Calculated properties

Compound & Symmetry & System & Theory & Remark & Result \\
\hline
tetragonal TaTiNb$_{2}$Cu$_{4}$ & P4mm & - & LDA (VWN) & - & electronic density of states near the Fermi level (within about 0.2 eV) 0.803 states/eV per atom \\
orthorhombic Nb$_{2}$NiSn$_{2}$ & Cmce & - & PBE & - & cell volume per atom 19.6 Å³/atom \\
monoclinic niobium tetrachloride & C2/m & 1 GPa & PBE+D3(BJ) & - & maximum distance from Cl to its first-shell neighbors 2.523 Å \\
monoclinic Ag$_{5}$VF$_{8}$ & C2 & - & r2SCAN & - & largest on-site spin moment 1.860 μB \\
trigonal NiPbS$_{2}$ & P$\bar{3}$m1 & - & MACE-MPA-0 (machine-learned potential) & doubtful: it relaxed to a cell whose proportions differ from the given one's by over 8% & C$_{44}$ 29.33 GPa; Voigt-Reuss-Hill Poisson ratio ν$_{VRH}$ 0.366; speed of sound (longitudinal, polycrystalline) 3.629 km s⁻¹; aggregate shear-wave velocity V$_{S}$ 1.670 km s⁻¹; elastic Debye temperature θ$_{D}$ 209.1 K \\
Fe2PtNi & P2/m & +3% uniaxial strain along [010], other dimensions held & LDA & - & electronic density of states near the Fermi level (within about 0.2 eV) 1.005 states/eV per atom; degree of spin polarisation around E$_{F}$ -55.62 %; largest on-site spin moment 2.791 μB \\
rhombohedral ZnTlGaO$_{4}$ & R3m & - & HSE03 & - & theoretical bandgap energy 1.55 eV \\
collinsite (Ca$_{2}$MgH$_{4}$P$_{2}$O$_{10}$) & - & biaxial ε$_{∥}$ = +2%, (001) plane & r2SCAN & - & average electron effective mass 0.47 m₀ \\
orthorhombic Sr$_{3}$SO$_{6}$ & Cmcm & 2 GPa & HSE06@PBE & - & theoretical bandgap energy 3.49 eV \\
monoclinic Sr$_{2}$BiTaO$_{6}$ & P2$_{1}$/c & - & MACE-MPA-0+D3(BJ) (machine-learned potential) & - & Hill shear modulus 48.49 GPa; isotropic Young's modulus in the Voigt–Reuss–Hill (VRH) scheme 127.9 GPa; Voigt-Reuss-Hill Poisson ratio ν$_{VRH}$ 0.319; speed of sound (longitudinal, polycrystalline) 4.957 km s⁻¹; aggregate shear-wave velocity V$_{S}$ 2.558 km s⁻¹; elastic Debye temperature θ$_{D}$ 347.2 K \\
monoclinic ordered LiIn$_{0.5}$Ga$_{0.5}$O$_{2}$ & C2/m & - & LDA & - & theoretical lowest direct bandgap 3.077 eV \\
rhombohedral Cd$_{5}$Zn$_{2}$SSe$_{6}$ & R3m & biaxial ε$_{∥}$ = +3%, (10$\bar{1}$0) plane & PBE & - & harmonic average of the effective mass of holes over crystal directions 0.242 m₀ \\